Simulation summary

crystal & symmetry & system & experimental value & theory & remark & surface formation energy [J m⁻²] \\
\hline
ordered PtS$_{0.5}$SeTe$_{0.5}$ (010) surface & #8 & 3.8 Å thin film & - & DFT (r2SCAN) & doubtful: it includes the strain energy of another functional's geometry & 0.53 \\
CdO (cadmium oxide) & #225 & (001) facet, 11.8 Å thin film & CdO (Fm-3m): mean surface energy = 0.5 J/m² (rough surface enthalpy from heat of dissolution of powder, heat of solution calorimetry) & SevenNet-0 (machine-learned potential) & - & 0.52 \\
N$_{3}$Sc$_{2}$Y (001) surface & #71 & 4.9 Å thin film & - & PET-OMat-S (machine-learned potential) & - & 3.10 \\
CdZnNF & P3m1 & (11-20) surface, 10.2 Å film & - & SevenNet-0 (machine-learned potential) & - & 0.42 \\
ThSiO4 & I41/amd & (110) surface, 5.0 Å film & - & DFT (r2SCAN) & - & 1.24 \\
HfO$_{4}$W (100) surface & #2 & 15.0 Å thin film & - & DFT (r2SCAN) & doubtful: it includes the strain energy of another functional's geometry & 1.97 \\
Zn2CdS3 & Cmc21 & (100) surface, 17.8 Å film & - & DFT-PBE & - & 0.34 \\
CdZn2SSe2 & P3m1 & (11-20) surface, 6.0 Å film & - & SevenNet-l3i5 (machine-learned potential) & - & 0.37 \\
β-zinc pyrovanadate (110) surface & - & 10.1 Å thin film & - & DFT-PBEsol & - & 0.45 \\
GePdPtSi (001) surface & #11 & 6.1 Å thin film & - & RPBE & doubtful: it includes the strain energy of another functional's geometry & 0.88 \\
Mg3ZnCd2Te6 & Cm & (010) surface, 20.4 Å film & - & PBEsol+D3 & doubtful: it includes the strain energy of another functional's geometry & 0.48 \\
beta-NOTa (010) surface & #14 & 5.1 Å thin film & - & WC & doubtful: it includes the strain energy of another functional's geometry & 3.15 \\
CoFePd (110) surface & #107 & 5.8 Å thin film & - & DFT-PBEsol & - & 2.23 \\
PdNi & P-6m2 & (11-20) surface, 4.1 Å film & - & PET-OMat-S (machine-learned potential) & - & 1.66 \\
GePbSSe (100) surface & #31 & 10.2 Å thin film & - & DFT (LDA) & doubtful: it includes the strain energy of another functional's geometry & 0.49 \\
AsCd$_{2}$Cl (11-20) surface & #156 & 4.4 Å thin film & - & DFT-PBEsol & - & 0.14 \\
CoRh (11-20) surface & #187 & 6.5 Å thin film & - & vdW-DF-cx & doubtful: it includes the strain energy of another functional's geometry & 3.10 \\
Ge$_{2}$N$_{4}$Si (010) surface & #11 & 7.6 Å thin film & - & optB88-vdW & doubtful: it includes the strain energy of another functional's geometry & 2.42 \\
AgPd$_{3}$ (100) surface & #139 & 7.8 Å thin film & - & DFT (LDA) & doubtful: it includes the strain energy of another functional's geometry & 1.93 \\
H$_{4}$MnNa (010) surface & #65 & 6.8 Å thin film & - & PET-OMat-S (machine-learned potential) & - & 0.08 \\
MoRu (11-20) surface & #166 & 6.9 Å thin film & - & PET-OMat-S (machine-learned potential) & - & 2.50 \\
rock-salt CsF & Fm-3m & (110) surface, 10.5 Å film & - & DFT-PBE & doubtful: it includes the strain energy of another functional's geometry & 0.23 \\
rock salt scandium monosulfide (001) surface & #225 & 15.4 Å thin film & - & DFT-PBE & doubtful: it includes the strain energy of another functional's geometry & 0.43 \\
CoCu (11-20) surface & #187 & 8.6 Å thin film & - & DFT-PBEsol & - & 2.30 \\